Calculated properties

r2SCAN gives Br$_{2}$HTl in I4/mcm a C$_{33}$ of 17.69 GPa, a C$_{44}$ of 6.15 GPa, an isotropic Poisson ratio (VRH) of 0.322, a longitudinal wave speed c$_{L}$ in a polycrystal of 2.212 km s⁻¹, a transverse wave speed c$_{T}$ in a polycrystalline solid of 1.132 km s⁻¹ and a θ$_{D}$^el of 124.3 K. PBEsol predicts that CaLa$_{5}$S$_{8}$ in I$\bar{4}$ has a C$_{33}$ of 138.9 GPa, a C$_{44}$ of 35.35 GPa, an isotropic Poisson ratio (VRH) of 0.283, a longitudinal wave speed c$_{L}$ in a polycrystal of 5.052 km s⁻¹, a transverse wave speed c$_{T}$ in a polycrystalline solid of 2.779 km s⁻¹ and a θ$_{D}$^el of 326.0 K. HSE06 gives LaPSbY in R3m a C$_{33}$ of 115.7 GPa, a C$_{44}$ of 58.02 GPa, an isotropic Poisson ratio (VRH) of 0.244, a longitudinal wave speed c$_{L}$ in a polycrystal of 4.789 km s⁻¹, a transverse wave speed c$_{T}$ in a polycrystalline solid of 2.788 km s⁻¹ and a θ$_{D}$^el of 301.6 K. r2SCAN gives GeIrSr$_{2}$ in R3m a C$_{33}$ of 34.31 GPa, a C$_{44}$ of 2.85 GPa and an isotropic Poisson ratio (VRH) of 0.345. Experiment gives TlInTe2 (I4/mcm) a Debye temperature of 148 K (TlSe type). PBEsol gives TlSe-type thallium indium ditelluride a C$_{33}$ of 62.33 GPa, a C$_{44}$ of 17.01 GPa, an isotropic Poisson ratio (VRH) of 0.256, a longitudinal wave speed c$_{L}$ in a polycrystal of 2.513 km s⁻¹, a transverse wave speed c$_{T}$ in a polycrystalline solid of 1.440 km s⁻¹ and a θ$_{D}$^el of 150.8 K. r2SCAN predicts that CoPd$_{3}$Sn$_{4}$ in P$\bar{3}$m1 (same cell size and shape as CoCu$_{3}$Sn$_{4}$) has a C$_{33}$ of 335.9 GPa, a C$_{44}$ of 79.85 GPa, an isotropic Poisson ratio (VRH) of 0.368, a longitudinal wave speed c$_{L}$ in a polycrystal of 4.886 km s⁻¹, a transverse wave speed c$_{T}$ in a polycrystalline solid of 2.235 km s⁻¹ and a θ$_{D}$^el of 285.9 K. PBEsol predicts that RhRuZr$_{6}$ in I4/mmm has a C$_{33}$ of 168.7 GPa, a C$_{44}$ of 63.29 GPa, an isotropic Poisson ratio (VRH) of 0.327, a longitudinal wave speed c$_{L}$ in a polycrystal of 4.920 km s⁻¹, a transverse wave speed c$_{T}$ in a polycrystalline solid of 2.493 km s⁻¹ and a θ$_{D}$^el of 309.4 K. r2SCAN gives Hf$_{5}$MoRu$_{4}$ in P4/mmm a C$_{33}$ of 365.9 GPa, a C$_{44}$ of 83.79 GPa, an isotropic Poisson ratio (VRH) of 0.290, a longitudinal wave speed c$_{L}$ in a polycrystal of 4.933 km s⁻¹, a transverse wave speed c$_{T}$ in a polycrystalline solid of 2.682 km s⁻¹ and a θ$_{D}$^el of 345.7 K.